Formula  Case  Theory  Remark  Mean phonon-defect scattering rate from the mass change alone (1.5 THz) [ns⁻¹]  Mean phonon-defect scattering rate from the mass change alone (2 THz) [ns⁻¹]  Mean phonon-defect scattering rate from the mass change alone (3 THz) [ns⁻¹]  Mean phonon-defect scattering rate from the mass change alone (4 THz) [ns⁻¹]  Mean phonon-defect scattering rate from the mass change alone (6 THz) [ns⁻¹]  Mean phonon-defect scattering rate from the mass change alone (8 THz) [ns⁻¹]
m-ZrO2  As substituting for O, O site with CN = 3, charge q = +5, As off-site after optimization, akin to a close interstitial–vacancy pair, carrier scattering excluded, defect conc. 1E20/cm³  r2SCAN + T-matrix and Boltzmann transport  this method missed its lab check on dopants that give free carriers; the host's anharmonic force constants fit less well than usual  0.38  2.2  46  34  40  28